Calculations on the ligand transfer F* + SiCl3(CH3) → Cl* + SiFCl2(CH3), which hands Cl to a top Si atom (originally bonded to 3 O and 1 F) on amorphous SiO₂ with 4.1 F/nm² (surface area of 1.45 nm² per cell) with r2SCAN+rVV10 (remark: one patch of a glass that a learned potential made; the surface is metastable, as it has a lower form) yield a Cl-Si separation at the saddle point (bond formed in the reaction) of 2.21 Å, a Si-F separation at the saddle point (bond formed in the reaction) of 1.94 Å, an interatomic Si-Cl distance in the activated complex (bond cleaved by the reaction) of 2.30 Å, an interatomic F-Si distance in the activated complex (bond cleaved by the reaction) of 1.86 Å and a lower bound on the magnitude of the transition-state imaginary frequency of 102 cm-1.